When gold-197 Mössbauer spectra of Au<sub>2</sub>SrZn<sub>2</sub> (space group #139) is calculated with r²SCAN, the ΔE<sub>Q</sub>(Au) is -1.41 mm/s, the principal EFG component V<sub>zz</sub> at the Au site is -13.3 ×10²¹ V/m² and the η<sub>Q</sub>(Au) is 0.00. We ran r²SCAN+rVV10 on Ba<sub>2</sub>HgPuS<sub>5</sub> (space group #9) and found that its magnetization is 0.20 T. We ran HSE06+SOC on holes in Sr3MgPdO6 (space group R-3c) and found that its Seebeck coefficient at 900 K and a carrier concentration of 1e+18 cm⁻³ is 823 uV/K, its Seebeck coefficient at 900 K and a carrier concentration of 1e+19 cm⁻³ is 624 uV/K, its Seebeck coefficient at 900 K and a carrier concentration of 1e+20 cm⁻³ is 426 uV/K and its Seebeck coefficient at 900 K and a carrier concentration of 1e+21 cm⁻³ is 230 uV/K. We ran r²SCAN on AsPSiZn (space group #9) and found that its polaron mass for holes is 0.33 m0. When Ag14AuIn (space group Amm2) is calculated with r²SCAN, the principal EFG component V<sub>zz</sub> at the Au site is -4.67 ×10²¹ V/m², the η<sub>Q</sub>(Au) is 0.10, the magnitude of e²qQ/h at the Au site is 61.8 MHz and the maximum gold nuclear quadrupole resonance (NQR) frequency is 30.9 MHz. We ran r²SCAN with HSE06 band edges on W on Ta's site in MgTa2O6 (space group Pbcn) and found that its donor level (+/0) above E<sub>v</sub> is 4.03 eV, its donor level (+/0) below E<sub>c</sub> is 1.73 eV, its acceptor level (0/−) above E<sub>v</sub> is 5.03 eV, its acceptor level (0/−) below E<sub>c</sub> is 0.73 eV, its double acceptor level (−/2−) above E<sub>v</sub> is 5.24 eV and its double acceptor level (−/2−) below E<sub>c</sub> is 0.52 eV. When amorphous Ti0.9Al0.1O1.95 on GaN is calculated with r²SCAN (remark: a learned potential made the glass), the insulator density is 3.153 g/cm3 and the insulator ε<sub>∞</sub> is 4.280. When BCo<sub>2</sub>NiY (space group #123) is calculated with r²SCAN+SOC, the magnetocrystalline anisotropy constant is 0.089 MJ/m³ and the magnetic anisotropy energy (MAE) is 0.018 meV per magnetic atom. When PtBi2 (space group P31m) is calculated with r²SCAN+rVV10, the principal EFG component V<sub>zz</sub> at the Pt site is 1.78 ×10²¹ V/m² and the η<sub>Q</sub>(Pt) is 0.73. We ran r²SCAN+rVV10 with HSE06 band edges on monolayer Bi2Te3 on Sb(01-12) (remark: this method failed a lab check: a barrier's change between two contacts, against spectra) and found that its Schottky barrier Φ<sub>n</sub> is -0.732 eV and its Schottky barrier Φ<sub>p</sub> is 1.17 eV. We ran DD-RSH-CAM on Mn on Sc's site in AgScS2 (space group P-3m1) and found that its acceptor level (0/−) above E<sub>v</sub> is 0.20 eV and its acceptor level (0/−) below E<sub>c</sub> is 2.01 eV. When a Si–vacancy defect pair (Si<sub>Al</sub>–V<sub>O</sub>) in theta-aluminum(III) oxide (space group #12) is calculated with r²SCAN, the donor level (+/0) above E<sub>v</sub> is 4.59 eV and the acceptor level (0/−) above E<sub>v</sub> is 5.29 eV. When IO<sub>12</sub>Y<sub>6</sub> (space group #148) is calculated with r²SCAN, the atomic volume is 14 Å³/atom. We ran r²SCAN on NiSe<sub>2</sub>Te (space group #166) and found that its Neel temperature is 146 K, its magnetic transition temperature (MFA) is 164 K and its bandwidth of spin-wave excitations is 121 meV. When palladium diselenide (space group #166) is calculated with r²SCAN+rVV10, the energy of the lowest plasmon mode is 4.17 eV. We ran HSE06+SOC on hole carriers in Ba<sub>6</sub>F<sub>26</sub>Mg<sub>7</sub> (space group #71) (remark: The holes are so heavy that they may hop rather than move in bands, which the calculation assumes) and found that its maximum PF/τ at 300 K is 4.3 ×10¹⁰ W/(m K² s), its maximum PF/τ at 600 K is 3.9 ×10¹⁰ W/(m K² s) and its maximum PF/τ at 900 K is 4.4 ×10¹⁰ W/(m K² s). When ordered CdSn<sub>0.5</sub>Si<sub>0.5</sub>As<sub>2</sub> (space group #82) is calculated with r²SCAN+rVV10 and r²SCAN, the polaron mass for holes is 0.34 m0. When Sb(0001) on MoSi2(101) (molybdenum disilicide structure) is calculated with r²SCAN+rVV10, the effective work of adhesion min(W<sub>sep</sub>, 2γ_metal) is 0.47 J/m². When AgAsBa<sub>6</sub> (space group #163) is calculated with r²SCAN, the electron spin polarisation at ε<sub>F</sub> is -63 %. We ran r²SCAN+SOC on AsInOSr (space group #186) and found that its intrinsic S at T = 600 K (DOS scattering model) is -1051 uV/K. When AlCo<sub>2</sub>Hf<sub>2</sub>Pt<sub>2</sub>Zn (space group #115) is calculated with r²SCAN, the principal EFG component V<sub>zz</sub> at the Pt site is -1.49 ×10²¹ V/m² and the η<sub>Q</sub>(Pt) is 0.55. We ran r²SCAN+SOC on Ni<sub>3</sub>Pd<sub>3</sub>Sc<sub>2</sub> (space group #47) and found that its magnetocrystalline anisotropy constant is 0.058 MJ/m³ and its magnetic anisotropy energy (MAE) is 0.014 meV per magnetic atom. We ran r²SCAN with HSE06 band edges on interstitial O in MgO<sub>10</sub>P<sub>2</sub>Ti<sub>2</sub> (space group #14) (growth conditions giving the lowest defect formation energy) and found that its E<sub>f</sub>(q = +2, E<sub>F</sub> = E<sub>VBM</sub>) is -0.59 eV. We ran r²SCAN+SOC on CuMnRh<sub>14</sub> (space group #123) and found that its magnetocrystalline anisotropy constant is -0.69 MJ/m³ and its magnetic anisotropy energy (MAE) is -0.94 meV per magnetic atom. We ran r²SCAN on CaCo<sub>4</sub>Ge<sub>4</sub>Y (space group #123) (remark: The state that began with all its spins parallel has lost its moments, and lies 10 meV per spin above this order in r2SCAN, which is far less than parallel spins do in the model. So its spins don't follow the model, and none of these values can be relied on) and found that its Neel temperature is 201 K, its magnetic transition temperature (MFA) is 439 K and its Curie-Weiss temperature θ<sub>CW</sub> is -970 K. We ran r²SCAN with HSE06 band edges on a Gd-on-Ca substitution in grossite (monocalcium dialuminate) (growth conditions giving the lowest defect formation energy) and found that its E<sub>f</sub>(q = +1, E<sub>F</sub> = E<sub>VBM</sub>) is -3.85 eV, its E<sub>f</sub>(q = 0, E<sub>F</sub> = E<sub>VBM</sub>) is 1.89 eV and its E<sub>f</sub>(q = -1, E<sub>F</sub> = E<sub>VBM</sub>) is 8.04 eV. When iridium-193 Mössbauer spectra of GaIn<sub>2</sub>Ir (space group #141) is calculated with r²SCAN, the ΔE<sub>Q</sub>(Ir) is -1.20 mm/s, the principal EFG component V<sub>zz</sub> at the Ir site is -7.78 ×10²¹ V/m² and the η<sub>Q</sub>(Ir) is 0.00. We ran r²SCAN with HSE06 band edges on Mn on Sn's site in AlSnSbO6 (space group P-31c) (in the growth that favours it most) (remark: further charges may be stable) and found that its defect formation enthalpy with the Fermi energy at midgap is 1.52 eV. When Br<sub>2</sub>NpTe<sub>2</sub> (space group #12) is calculated with r²SCAN+rVV10 shifted to the HSE06 gap, the absorption coefficient at 589 nm from direct transitions is 22 per μm. When Zr5Mn4Ni (space group P4/mmm) is calculated with r²SCAN+SOC, the magnetocrystalline anisotropy constant is 0.29 MJ/m³ and the magnetic anisotropy energy (MAE) is 0.082 meV per magnetic atom. When LiLa2Ir4Ge3 (space group P-4m2) is calculated with r²SCAN, the η<sub>Q</sub>(La) is 0.25. When ScAuSn (space group P63mc) is calculated with r²SCAN, the magnitude of e²qQ/h at the Au site is 43.9 MHz and the maximum gold nuclear quadrupole resonance (NQR) frequency is 22.0 MHz.